Computed values

crystal, symmetry, theory, remark, density of states within about 0.2 eV of the Fermi level [states/eV per atom]
Mo3Nb3Pt2, R32, BLYP, "doubtful: the average over energy may be far from the value at the Fermi level itself, and can even change the other way", 1.258
IrAl3, "P-3m1, trigonal", revTPSS, -, 0.410